Simulation summary

monoclinic Cs₂KRbAg₂P₂ [No. 6] by AM05 => formation enthalpy -0.27 eV atom⁻¹
hexagonal Pt₃Au [No. 187] by r2SCAN => density of states N(E) averaged over approximately EF ± 0.2 eV 1.224 states/eV per atom, mean Fermi speed 3.879 10⁵ m/s, ħω_p (directional average) 6.643 eV, basal-plane Drude plasma energy ħω_p 7.450 eV, intraband plasma frequency ωp (E ∥ c) 4.626 eV, direction-averaged ρλ 6.205 10⁻¹⁶ Ω m²
tetragonal Cr₄Ru [No. 87] by PET-OMAD-S (machine-learned potential) (remark: without LO-TO splitting) => maximum zone-center phonon frequency (no LO-TO splitting) 301 1/cm
orthorhombic gallium tantalate [No. 65], uniaxial [010] strain of +1% by SevenNet-l3i5 (machine-learned potential) => strain energy per atom 0.608 meV per atom, uniaxial stress σ (positive in tension) 1.705 GPa
monoclinic VMn₂ [No. 12], in the unit cell of VMo₂ by PBEsol (remark: doubtful) => density of states N(E) averaged over approximately EF ± 0.2 eV 1.050 states/eV per atom, spin polarization near the Fermi level -25.80 %, maximum site-projected spin moment 2.781 μB
cubic Ag₄ICl₃ [No. 221] by PET-OMAD-S (machine-learned potential) => elastic Debye temperature θD 149.0 K
InAl3AsBi3 [Amm2], on the lattice of InAl3AsSb3 by HSE06 => theoretical band gap Eg 0.41 eV
anti-Ruddlesden-Popper Ba₄Bi₂O by r²SCAN+rVV10 => volume per atom 36.9 Å³/atom
tetragonal ZnAlBO₄ [No. 82] by HSE06 => theoretical minimum direct band gap 6.299 eV
rhombohedral Mg₃Hg₂Se₅ [No. 160] by HLE17 => theoretical band gap Eg 1.18 eV
tetragonal MoCu₄Al₃ [No. 123] by HSE06 => formation enthalpy -0.06 eV atom⁻¹
trigonal W₂MoSnC₄ [No. 156] by HSE06 => formation enthalpy 0.60 eV atom⁻¹